Neutral N in an interstitial position in bcc Nb (32-atom cell) was studied in PBE, where its DOS within ~0.4 eV of E_F equals 1.175 states/eV per atom.
the (100) ordered PdGe₀.₅Si₀.₅ surface [Pmn2₁] (3.5 Å film) was studied in PBEsol, where its electron work function equals 4.74 eV.